[HSE] wurtzite GaN [P63mc], Mg on Ga's site, charge 0, spin 1/2, about C1 symmetry, nucleus: Ga with 4 N at 1.91 to 1.96 Å, 1.91 Å from the atom with the most spin, mean of 2 alike, the lower in isotropic coupling's size of 2 such (remark: may not be the lowest state of this charge; the cell is far too small for this state; the isotropic part lacks core polarization): Fermi contact term for ⁶⁹Ga = -29.1 MHz, ⁶⁹Ga anisotropic hyperfine parameter b (A∥ = a + 2b) = -0.66 MHz